Ca2GdIr in #63
functional: DFT (r2SCAN)
magnetic moment per atom: 1.8 μB/atom

WFePt6 in #123
functional: vdW-DF-cx
magnetic moment per atom: 0.0 μB/atom

Fe6O in #162
functional: DFT (r2SCAN)
magnetic moment per atom: 2.5 μB/atom

SO4 in #15
functional: rev-vdW-DF2
magnetic moment per atom: 0.4 μB/atom